Compound & Space group & System & Theory & Result \\
\hline
NaLiRaSnSe$_4$ & No. 82 & under biaxial strain of -2.4% in the (001) plane, other dimensions fixed & hybrid DFT (HSE06) & onset of strong absorption (10 per μm) 3.624 eV; reflectance at 589 nm 16.65 %; refractive index at 589 nm 2.378; extinction coefficient at 589 nm 0.000; refractive index at 193 nm 2.339; extinction coefficient at 193 nm 1.584 \\
CsGaCdCl$_6$ & No. 149 & - & MACE-MPA-0 (machine-learned potential) & lowest optical phonon at the zone centre (negative if imaginary) 43.31 cm⁻¹ \\